{"compound": "amorphous SiO2 with 4.1×10¹⁴ OH/cm²", "system": "reaction [C5H13O2Si]* + Ru(chd)(CO)3 → [C5H13O2Si]Ru(chd)(CO)2* + CO (Ru(chd)(CO)3 = tricarbonyl(1,3-cyclohexadiene)ruthenium) at a full inhibitor layer of trimethoxy(propyl)silane (bound by Si(nPr)(OMe)3 + H* → SiC5H13O2* + CH4O; 2.8 per nm²), 1.45 nm² periodic slab, gas held at 10 Pa", "method": "transition-state theory on rev-vdW-DF2//r2SCAN+rVV10", "remark": "not checked against measurements; an unconfirmed saddle; one patch of a glass that a learned potential made; the slab has a lower form; with estimated vibrations", "log10 of the net rate per site in s⁻¹, ignoring competing reactions (150 °C)": -19.0, "log10 of the net rate per site in s⁻¹, ignoring competing reactions (250 °C)": -15.4, "log10 of the net rate per site in s⁻¹, ignoring competing reactions (350 °C)": -13.0}
{"compound": "amorphous Si3N4 with 4.3 NH2 and 4.3 NH per nm²", "system": "reaction N-H* + HfCp2Cl2 → N-Hf(C5H5)2Cl* + HCl (HfCp2Cl2 = dichlorobis(cyclopentadienyl)hafnium) at a full inhibitor layer of acetylacetone (enol) (bound by Hacac + NH2* → C5H7O2* + NH3; 3.4 per nm²), 1.16 nm² cell, gas at 10 Pa", "method": "transition-state theory on optB88-vdW//r2SCAN+rVV10", "remark": "not checked against measurements; from a constrained structure, not a true saddle; its edge-sharing tetrahedra may be unusually reactive; one patch of a glass that a learned potential made; the final products' energy is unknown; the slab has a lower form; with estimated vibrations", "log10 of the net rate per site in s⁻¹, ignoring competing reactions (150 °C)": -98.8, "log10 of the net rate per site in s⁻¹, ignoring competing reactions (250 °C)": -80.4, "log10 of the net rate per site in s⁻¹, ignoring competing reactions (350 °C)": -67.8}